| compound | symmetry | functional | G [GPa] | Young modulus [GPa] | negative ratio of transverse to axial strain | density ρ [g/cc] | hydrostatic bulk modulus [GPa] | elastic anisotropy (universal index) |
|---|---|---|---|---|---|---|---|---|
| Zr2ZnSi2 | C2/m | r²SCAN | 88.4 | 219 | 0.24 | 5.98 | 139 | 0.22 |